DFT results

- CaCu4Ag8 [I4/mmm]: DFT (r2SCAN) CIE 1976 lightness 89, a* coordinate in CIELAB color space 2, CIE 1976 b* coordinate 15, C* 15
- Ba3 In2 Pt7 [R-3m]: DFT (r2SCAN) CIE 1976 lightness 80, a* coordinate in CIELAB color space -1, CIE 1976 b* coordinate 6, C* 6
- Ir1 Nb12 Rh3 [Pmmm]: DFT (r2SCAN) CIE 1976 lightness 85, a* coordinate in CIELAB color space -2, CIE 1976 b* coordinate 1, C* 2
- As1 La5 N1 Sb2 [P4/mmm]: r2SCAN+rVV10 CIE 1976 lightness 64, a* coordinate in CIELAB color space -2, CIE 1976 b* coordinate 0.00, C* 2
- Al2 Ca1 Zn3 [P6/mmm]: DFT (r2SCAN) CIE 1976 lightness 86, a* coordinate in CIELAB color space -1, CIE 1976 b* coordinate 0.00, C* 1
- Sc4ZrNi5 [P4/mmm]: DFT (r2SCAN) CIE 1976 lightness 68, a* coordinate in CIELAB color space 1, CIE 1976 b* coordinate 0.00, C* 1
- P3 Ru4 Y1 [P4/mmm]: DFT (r2SCAN) CIE 1976 lightness 73, a* coordinate in CIELAB color space -3, CIE 1976 b* coordinate -2, C* 4
- Ni1 Y1 Zn1 [Pmma]: DFT (r2SCAN) CIE 1976 lightness 80, a* coordinate in CIELAB color space 2, CIE 1976 b* coordinate 2, C* 2
- Au2 Ba1 In1 [R-3m]: DFT (r2SCAN) CIE 1976 lightness 78, a* coordinate in CIELAB color space 4, CIE 1976 b* coordinate 16, C* 16
- Ir2 Nb3 Rh1 [P4/mmm]: DFT (r2SCAN) CIE 1976 lightness 81, a* coordinate in CIELAB color space -2, CIE 1976 b* coordinate -3, C* 3
- Pd1 Sb1 Te1 [P21/c]: r2SCAN+rVV10 CIE 1976 lightness 80, a* coordinate in CIELAB color space -1, CIE 1976 b* coordinate 0.00, C* 1
- YPt2Zn4 [P42/mnm]: DFT (r2SCAN) CIE 1976 lightness 81, a* coordinate in CIELAB color space 3, CIE 1976 b* coordinate 12, C* 12